| crystal | symmetry | method | mean atomic volume [Å^3/atom] |
|---|---|---|---|
| La4AsO4I | P4/mmm | r²SCAN+rVV10 | 22 |
| tetragonal Ca4 S4 Se1 Sn1 | I4/m | r²SCAN | 24 |